Simulation summary

Compound, Symmetry, Method, Volume [Å³/atom]
HfGe11N16, Pm, r²SCANh, 12.6
Gd2ZrO5, P21/c, r²SCAN, 13.8